Computed values

Task: estimate the r²SCAN+rVV10 result for a nanosheet of GeSe2.
Answer: ionization potential 5.76 eV

Q: What does HSE06@PBE give for a nanosheet of ordered In0.5Ga0.5S (in the InGaSe2 lattice) (remark: doubtful)?
A: The ionization potential is 6.56 eV.

Q: What does PBEsol give for a nanosheet of SnGe5O3Se3 (remark: doubtful)?
A: The ionization potential is 5.14 eV.

Task: estimate the r2SCAN result for a sheet of ScInSe3.
Answer: ionization potential 6.61 eV

Task: estimate the HSEsol result for a nanosheet of CoBrCl (remark: doubtful: the run may have ended in a false, metastable or unconverged electronic or spin state).
Answer: ionization potential 7.16 eV

Q: What does PBEsol give for a nanosheet of As2Te3 (both in-plane lattice constants changed by +1.6%)?
A: The ionization potential is 4.88 eV.

Task: estimate the HSE06 result for a nanosheet of ordered Hf0.5Zr0.5S2 (both in-plane lattice constants changed by +0.75%).
Answer: ionization potential 6.99 eV

Q: What does HSE06@PBE give for a nanosheet of SnSb2S2Te2 (both in-plane lattice constants changed by +1%) (remark: doubtful: the k-points may have missed a band edge, or a crossing of bands)?
A: The ionization potential is 5.36 eV.

Task: estimate the rev-vdW-DF2 result for a nanosheet of In2BiSbSe3Te3 (remark: doubtful).
Answer: ionization potential 5.64 eV

Q: What does PBE give for a nanosheet of ordered GeS0.5Se0.5 (both in-plane lattice constants changed by -2.4%)?
A: The ionization potential is 4.35 eV.

Q: What does HSE06@PBE give for a sheet of Hf3S5Te (remark: doubtful)?
A: The ionization potential is 5.38 eV.

Q: What does PBEsol give for a nanosheet of Bi2P2SeS3Te2 (remark: doubtful)?
A: The ionization potential is 5.29 eV.

Q: What does PBE give for a nanosheet of MoS2?
A: The ionization potential is 5.94 eV.

Task: estimate the LDA result for a nanosheet of ZrSSe (both in-plane lattice constants changed by +3%) (remark: doubtful).
Answer: ionization potential 5.97 eV

Q: What does PW91 give for a nanosheet of HfSn2Se6?
A: The ionization potential is 5.85 eV.

Task: estimate the HSE06@PBE result for a nanosheet of ordered InSe0.5S0.5 (both in-plane lattice constants changed by -1.2%) (remark: doubtful).
Answer: ionization potential 6.79 eV

Task: estimate the PBE+SOC result for a nanosheet of CdBi2Se4 (in the PbBi2Se4 lattice).
Answer: ionization potential 5.74 eV

Task: estimate the r2SCAN result for a nanosheet of ZrNCl (uniaxially strained in-plane by -1.5%, normal to a shortest lattice vector).
Answer: ionization potential 6.92 eV

Q: What does PBE give for a sheet of As4P3I3 (+1% biaxial strain in its plane) (remark: doubtful)?
A: The ionization potential is 5.37 eV.

Task: estimate the PBEsol result for a nanosheet of ordered Cd0.5Zn0.5F2.
Answer: ionization potential 8.76 eV

Q: What does r2SCAN give for a nanosheet of GaTe?
A: The ionization potential is 5.52 eV.

Task: estimate the r2SCAN result for a sheet of BiSbSe3 (remark: doubtful).
Answer: ionization potential 5.85 eV

Task: estimate the HSE06 result for a sheet of ZrS2 (on the lattice of TiS2).
Answer: ionization potential 6.27 eV

Task: estimate the PBEsol result for a nanosheet of ZrTiP2Cl2 (remark: doubtful).
Answer: ionization potential 6.24 eV